Simulation summary

r2SCAN predicts that monoclinic MoPd4Pt (P2/m, No. 10) has a stiffness coefficient c44 of 60.8 GPa, a stiffness coefficient c55 of 68.0 GPa, a stiffness coefficient c66 of 82.6 GPa, a stiffness coefficient c15 of 28.9 GPa, a stiffness coefficient c25 of -28.2 GPa and a stiffness coefficient c35 of 0.3 GPa.
r²SCAN+U predicts that monoclinic Ti2TaO6 (C2/m, No. 12) has a stiffness coefficient c11 of 441 GPa, a stiffness coefficient c12 of 168 GPa, a stiffness coefficient c13 of 185 GPa, a stiffness coefficient c22 of 387 GPa, a stiffness coefficient c23 of 170 GPa and a stiffness coefficient c33 of 353 GPa.
r²SCAN+rVV10 gives rhombohedral ordered LaTe0.5Se0.125S0.375 (R-3m, No. 166) a stiffness coefficient c11 of 113 GPa, a stiffness coefficient c12 of 40.3 GPa, a stiffness coefficient c13 of 54.4 GPa, a stiffness coefficient c33 of 102 GPa, a stiffness coefficient c44 of 56.0 GPa and a stiffness coefficient c14 of -26.7 GPa.
r2SCAN gives orthorhombic LaIrCuAl5 (Imm2, No. 44) a stiffness coefficient c44 of 54.4 GPa, a stiffness coefficient c55 of 59.9 GPa and a stiffness coefficient c66 of 77.8 GPa.